Compound, Symmetry, Case, Method, Remark, Result
BaSn3Te4, "Pm-3m, #221", -, MS-PBEl, doubtful: the gap is so narrow that the bands may be inverted, directionally averaged hole effective mass (harmonic mean) 0.047 m_0
HfVSe2Te2, P2/m, -, HSE06+D3(BJ), -, lowest ω_opt(Γ) (< 0 if imaginary) 73.38 cm⁻¹
KTlInTaSe4, "I222, #23", -, r2SCAN+D3(BJ)-ATM, -, "lowest ω_opt(Γ) (< 0 if imaginary) 24.82 cm⁻¹; relative permittivity εr (electronic contribution, averaged over directions) 6.609; mean long-wavelength refractive index 2.571"
RhNiIn2, "Fm-3m, #225", -, DFT (PBEsol), without LO-TO splitting, highest-frequency Γ mode without LO–TO splitting 179 cm⁻¹
SrMgAg, P4/nmm, -, rev-vdW-DF2, -, formation energy -0.26 eV atom⁻¹
IrPt, "I4_1/amd, #141", -, PET-OMat-S (machine-learned potential), -, average volume per atom 15.0 Å³/atom
Cu2SnSiO6, "Pmm2, #25", on the lattice of Cu2SnGeO6, LDA+U, -, net magnetization 0.20 μB/atom
Rb2CaMgAs2, "P-4m2, #115", -, PET-OMat-S (machine-learned potential), -, second-order elastic constant C44 9.43 GPa; polycrystalline Poisson's ratio ν (Hill average) 0.235; polycrystalline P-wave velocity 3.505 km s⁻¹; shear sound speed (polycrystalline) 2.062 km s⁻¹; θD from the mean sound velocity 213.2 K
Mg2Pd3Sn, "P-3m1, #164", -, PET-OMat-S (machine-learned potential), -, formation energy -0.69 eV atom⁻¹
SrCo3Ga2, "P6/mmm, #191", -, r2SCAN meta-GGA, doubtful, average volume per atom 16.2 Å³/atom
ordered AlP0.75Sb0.25, "Amm2, #38", -, GFN1-xTB (tight binding), -, average volume per atom 22.1 Å³/atom
ordered Cd0.25Zn0.75S, "R3m, #160", -, DFT (PBEsol), -, εs 9.3
CaLaZnNbO6, P1, -, r2SCAN meta-GGA, without LO-TO splitting, highest-frequency Γ mode without LO–TO splitting 768 cm⁻¹
BaAuGa2Al, I-4m2, -, PET-MAD-S 1.6 (machine-learned potential), -, B0 58 GPa
h-BN-type ZnO, -, -, DFT (PBEsol), -, highest phonon frequency at q = 0 for the cell used in the calculation 531.7 cm⁻¹
PbCdSn2TeSe3, "Pmmm, #47", -, r2SCAN meta-GGA, -, mean bond length at the Te site for 6-fold coordination 3.069 angstrom
Ca4Sn3As5, "Cm, #8", -, rev-vdW-DF2, doubtful: it includes the strain energy of another functional's geometry, formation energy -0.66 eV atom⁻¹
Ta3Ir5, "Amm2, #38", at 12 GPa, HSE06 hybrid DFT, -, lowest ω_opt(Γ) (< 0 if imaginary) 90.78 cm⁻¹
HfSc3Ta4Ga4, "I4mm, #107", "-4.5% uniaxial strain along [100], other dimensions held", r2SCAN meta-GGA, -, mean distance to the closest neighbouring atom 2.691 angstrom; smallest first-neighbour distance of scandium 2.713 angstrom; longest Sc bond length in the first coordination shell 2.859 angstrom
NiCuTe, F-43m, -, HISS+SOC, -, DOS near EF (about ±0.2 eV) 0.364 states/eV per atom; average band velocity magnitude at EF 8.236 10⁵ m/s
HfS, "F-43m, #216", -, HSE06 hybrid DFT, -, DOS near EF (about ±0.2 eV) 0.977 states/eV per atom; average band velocity magnitude at EF 3.681 10⁵ m/s
CdSiS3, "R-3, #148", on the lattice of ZnSiS3, HSE06+D3, -, lowest ω_opt(Γ) (< 0 if imaginary) 62.52 cm⁻¹
BaPb3O4, I4mm, -, DFT (PBEsol), doubtful: it relaxed to a cell whose proportions differ from the given one's by over 8%, average volume per atom 20.4 Å³/atom
GaAl2As2Sb, "Imm2, #44", +1.2% biaxial strain in the (010) plane, r2SCAN meta-GGA, -, average volume per atom 25.3 Å³/atom